First-principles data

MEAM (force field) gives the (11-20) facet of hexagonal close-packed Ti (7.3 Å film) a γ_surf of 2.5 J/m2. In the lab, Ti (P63/mmc) shows a mean surface energy of 1.7 J/m².
DFT (PBE) gives Co2NiSn2S2 [C2/m] (remark: doubtful: it includes the strain energy of another functional's geometry) a formation energy per atom of -0.3 eV atom⁻¹.
DFT (r2SCAN) gives the (110) surface of PbSnO3 [Cmcm] (12.4 Å film) a VBM depth below vacuum of 5.6 eV.
DFT (r2SCAN) gives a slab model of the (110) surface of AlAs (about 14 Å thick, with N for the outermost As) a conduction band minimum below the vacuum level of 4.4 eV.
DFT (r2SCAN) predicts that the (110) facet of InSb-I (11.4 Å film) has a VBM depth below vacuum of 4.7 eV. In experiments on it, the ionisation energy is 4.77 eV (single crystal, (110) face, 300 K, p-type, 5e14 cm-3, photoelectric emission).
DFT-LDA gives the (0001) facet of β-Si3N4 (4.4 Å film) a computed band gap of 1.4 eV. Experimentally, bulk Si3N4 (amorphous) has a band gap of 5.0 eV (298 K).
DFT (PBEsol) predicts that gold replacing cobalt in IrCoAl2 [P4/mmm] (25% Au) has a lattice constant a of 2.950 angstrom, a c-axis lattice parameter of 5.942 angstrom, a mean dopant-site bond length (CN = 8) of 2.613 angstrom and a per-atom volume change ΔV/V0 of 4.559 %.
HSE06@PBE gives MgCd2ZnO4 [Pm] a computed maximum gap around the Fermi energy of 1.991 eV and a computed occupied-unoccupied gap of 1.991 eV.
DFT-LDA predicts that the (11-20) surface of w-BN [P63mc] (10.2 Å film) (remark: doubtful: it includes the strain energy of another functional's geometry) has a γ_surf of 2.7 J/m2.
SevenNet-0 (machine-learned potential) gives Hf2Ti5N7 [C2/m] a formation energy per atom of -1.8 eV atom⁻¹.
DFT (PBE) gives niobium replacing vanadium in ZrTi2VC4 [Pmmm] (1 in 4) a lattice constant a of 3.116 angstrom, a cell length b of 4.426 angstrom, a c-axis lattice parameter of 6.248 angstrom, a mean dopant-site bond length (CN = 6) of 2.197 angstrom and a per-atom volume change ΔV/V0 of 1.484 %.
GFN1-xTB (tight binding) gives rock-salt PbTe [Fm-3m] a bulk elastic modulus of 98 GPa. When it is measured, the bulk modulus is 41.3 GPa (cubic, from elastic constants).
DFT (r2SCAN) predicts that SnSi2GeO8 [P1] has a cell volume per atom of 15 Å³ per atom.
DFT (PBEsol) gives a neutral Ga-on-In antisite (site 2 of 2) in InGaAlSb3 [P1] (24-atom cell, from the pure elements) a formation energy of -0.1 eV.
rVV10 predicts that VMoSTe3 [P3m1] has a DOS near EF (about ±0.4 eV) of 0.353 states/eV per atom, a spin polarization around the Fermi energy of -15.99 % and a largest on-site spin moment of 0.879 μB.
DFT-LDA gives a sheet of Hf4TiSe10 [C2/m] (1 layer) a computed Eg^dir of 0.145 eV.
DFT (PBEsol) gives the (11-20) surface of Ca2N [R-3m] (8.9 Å film) a DOS near EF (about ±0.2 eV) of 0.358 states/eV per atom.
PW91 predicts that niobium replacing molybdenum in MoW3 [I4/mmm] (under +1% of biaxial strain in the (001) plane, 25% Nb) has a DOS near EF (about ±0.4 eV) of 0.479 states/eV per atom.
r2SCAN+D3(BJ) predicts that a sheet of Sn2S3Se [Cm] (1 layer) (remark: doubtful) has a conduction band minimum below the vacuum level of 5.1 eV.
DFT (PBE) gives a neutral oxygen vacancy defect (next to 2 Al and 1 Ga) in InGa2AlO6 [Cm] (30-atom cell) a mean outward NN displacement Δr around the defect of 0.090 angstrom and a largest displacement magnitude among host-lattice atoms of 0.295 angstrom.
revPBE predicts that Rb3Ag2AuC6N6 [P-1] has a formation energy per atom of -0.1 eV atom⁻¹.
HSE06@PBE gives the (100) surface of Cd2HgTe3 [I-4m2] (7.1 Å film) a VBM depth below vacuum of 5.6 eV.
DFT (PBEsol) gives the (10-10) facet of hexagonal close-packed Ni (12.7 Å film) a magnetic moment of 0.7 μB per atom.
DFT (PBE) predicts that CoNiSi2 [Pmn2_1] has a lattice constant a of 3.167 angstrom, a cell length b of 5.214 angstrom, a c-axis lattice parameter of 5.796 angstrom, a mass per unit volume of 6.031 g/cc, an avg. NN distance rNN of 2.278 angstrom and a shortest interatomic distance of 2.264 angstrom.